TiNbGe4 (space group #22) / GGA-PBEsol / longitudinal speed of sound in a polycrystal 5.939 km/s / transverse speed of sound in a polycrystal 3.560 km/s / elastic Debye temperature 468.4 K
SrCa2SSe2 (space group #71), (001) plane strained biaxially by -2.4% / GGA-PBEsol / lowest optical phonon at the zone centre (negative if imaginary) 110.9 cm⁻¹ / mean electronic relative permittivity 5.616 / long-wavelength refractive index (mean over directions) 2.370
Al2SeS (space group #10) / PET-OMat-S+D3(BJ) (machine-learned potential) / volume 23.0 Å³/atom
Cs3SbS3 (space group #160) / PET-MAD-S 1.6+D3(BJ) (machine-learned potential) / formation energy -1.20 eV/atom